Simulation summary

r2SCAN+rVV10 gives Fe$_4$SnSe$_3$S$_2$ (space group No. 1) a formation energy of -0.42 eV per atom.